With harmonic transition-state theory on rev-vdW-DF2, we obtain for the reaction SiH2F2* → SiH2F* + F* on Si-terminated hexagonal MoSi2(10-11) (remark: this method missed its lab check on barriers; the surface itself rearranges; a pose with a barely broken bond is lower) a log10 of the reverse reaction rate per site in s⁻¹ at unit coverages and 300 °C of 2.8. Calculations on the reaction MoF5* + BH2* → MoF4* + BH2F* on Mo(110) precovered with 23.2 B per nm² (in-plane cell area 1.12 nm²) with harmonic transition-state theory on rev-vdW-DF2 (remark: this method missed its lab check on clean surfaces' barriers; an adsorbed state may be short-lived; a ligand has nearly left the adsorbed molecule; a bond is so stretched that an adsorbate may be little more than its pieces; the barrier may be too low, as DFT didn't follow the whole path; only an estimate, as no saddle converged; further bonds break past the saddle) yield a log10 of the reverse reaction rate per site in s⁻¹ at unit coverages and 300 °C of -5.6. Calculations on *CH<sub>2</sub>CH<sub>2</sub>I → *C<sub>2</sub>H<sub>4</sub> + *I over Ru(0001) with harmonic transition-state theory on r²SCAN+rVV10//rev-vdW-DF2 (remark: the same calculation in rev-vdW-DF2 missed its lab check on barriers; no saddle, as the path falls straight to the products; a reactant or product has no intact minimum) yield a log10 of the reverse reaction rate per site in s⁻¹ at unit coverages and 300 °C of -6.7.